## intermetallic ScCu4Al (F-43m), neutral nitrogen interstitial defect (N_i), simulation box of 24 atoms
PBEsol results
DOS near EF (about ±0.4 eV): 0.327 states/eV per atom

## CrGeO4 (I41md)
LDA results
DOS near EF (about ±0.4 eV): 0.210 states/eV per atom
electron spin polarization in an energy window around EF: 99.66 %
maximum local spin moment: 2.165 μ_B

## Hf4InC2As (P-6m2), neutral C-on-As antisite, 32-atom cell
PBEsol results
DOS near EF (about ±0.4 eV): 0.439 states/eV per atom

## W3MoO8 (Cm), neutral W vacancy (site 3 of 3), 36-atom cell
PBEsol results
DOS near EF (about ±0.4 eV): 0.181 states/eV per atom

## intermetallic RhPdBi4 (P4/mmm), cadmium atom occupying a bismuth lattice site (Cd_Bi), substitution level 1/16
BEEF-vdW results
DOS near EF (about ±0.4 eV): 0.514 states/eV per atom

## intermetallic Hf2PdNi9 (P4/mmm), neutral nickel vacancy defect (v_Ni) (site 4 of 4), simulation box of 48 atoms
r²SCAN results
DOS near EF (about ±0.4 eV): 0.767 states/eV per atom
electron spin polarization in an energy window around EF: -45.89 %
net spin magnetic moment per cell: 8.793 μ_B
maximum local spin moment: 0.807 μ_B

## ytterbium silver germanide (YbAgGe) (P-62m)
TPSS results
DOS near EF (about ±0.4 eV): 0.584 states/eV per atom

## 1T-VSe2 (P-3m1), Bi substituting for Se, 1 in 18
r²SCAN+D3(BJ) results
remark: doubtful: the cells may differ in a second way, such as a distortion that only some of them made, so their differences needn't come from the stated change
DOS near EF (about ±0.4 eV): 0.453 states/eV per atom
electron spin polarization in an energy window around EF: 57.62 %
net spin magnetic moment per cell: 11.09 μ_B
maximum local spin moment: 1.486 μ_B